Si27C18O45H54 model of porous organosilicate glass (SiCOH) with two methyls for every three silicon atoms, one NO molecule, guest stationary in the most stable position of one cell, its centre 2.9 Å from the nearest atom of the empty glass, nearest guest–host pair O–H at 2.90 Å by r²SCAN+rVV10 (remark: the glass is a bond-switching model; the search can miss sites where the gas takes an electron or reacts) -> Bader charge q_mol of the molecule -0.01 e, fraction of the free-molecule spin retained on the molecule 0.99, separation of the bonded atoms in the molecule 1.166 Å, Δr_max of the host atoms 0.10 Å, deformation energy of the glass 0.00 eV
a-Ta2O5, one triplet O2 molecule, most favorable site in one cell, center to nearest glass atom 3.24 Å before insertion, shortest contact after insertion 2.95 Å for O–O, no thermal motion by r²SCAN+rVV10 (remark: a learned potential made the glass; the search can miss sites where the gas takes an electron or reacts) -> Bader charge q_mol of the molecule -0.02 e, fraction of the free-molecule spin retained on the molecule 0.99, separation of the bonded atoms in the molecule 1.225 Å, Δr_max of the host atoms 0.03 Å, deformation energy of the glass 0.00 eV